Calculated properties

CaSnI4 in C2/m was studied in r²SCAN+rVV10, where its bulk modulus equals 14 GPa.
Within DFT (r2SCAN), Bi2Cu2HfO4S2 in I4/mmm is found to have a bulk modulus of 124 GPa.
ZrRh2 in Pnma was studied in DFT (r2SCAN), where its bulk modulus equals 203 GPa.
Within r²SCAN+U, Sr2ZrVO6 in P21/c is found to have a bulk modulus of 172 GPa.